Simulation summary

According to r²SCAN+rVV10, Li₃Fe₃TeO₈ (R3̄m) has a magnetization M of 0.87 Bohr magnetons per atom. At the PW91 level, VSn₂ (P6₄22) shows a magnetization M of 0.16 Bohr magnetons per atom. At the GGA-PBEsol level, B2 NiMn (Pm3̄m) (sheared by +3% between the [001] and [110] axes) shows a magnetization M of 2.15 Bohr magnetons per atom. At the GGA-PBE level, TaMoO₄ (Cmmm) (remark: doubtful) shows a magnetization M of 0.00 Bohr magnetons per atom.